Calculated properties

crystal	space group	method	nearest-neighbour N–H distance [Å]	nearest-neighbour H–F distance [Å]	nearest-neighbour In–F distance [Å]
In(NH3)F3	Aem2	r2SCAN+rVV10	1.02	1.88	2.04